Computed values

CsTaSeS2 (space group Cmc21, no. 36) | r²SCAN+rVV10 | volume 28.4 Å³ per atom
Fe3Al8 (space group C2/c, no. 15) | r²SCAN | volume 13.6 Å³ per atom